Task: estimate the r2SCAN on HSE06 geometries result for the In_Hf-La_Hf associate in monoclinic HfO2 in No. 14 (charge -1, spin 1/2, about C1 symmetry, nucleus: O with 1 Hf at 2.06 Å, 1 In at 2.08 Å, 1 O at 2.12 Å and 1 La at 2.35 Å, 2.12 Å from the atom with the most spin) (remark: this charge is never the stable one; in a test radical the isotropic part was over 25% off the all-electron value).
Answer: isotropic hyperfine parameter a for ¹⁷O -80.6 MHz and ¹⁷O dipolar hyperfine coupling T (A∥ = a_iso + 2T) -73.8 MHz

Q: What does HSE06 ΔSCF on r2SCAN+rVV10 geometries give for a Ru atom (bonded to H and 10 C) of intact adsorbed (benzene)(1,3-cyclohexadiene)ruthenium on dried amorphous SiO2, with strained, exposed Si and 1.4 free OH per nm² (coverage 0.69 per nm²) (remark: its lab check passed, but had no case like this; one small patch, and a learned potential made the glass; the surface is metastable, as it has a lower form; its calibration, in a metal, may not carry over; less sure for a transition metal in a compound)?
A: The Ru 3d5/2 binding energy (referenced to the vacuum level of the adsorbate-free surface, calibrated to one measured line) is 287.89 eV.